- Ti2ZrMoO8 (P422, tetragonal): rMS-RPBEl largest spin moment on one atom 1.650 μB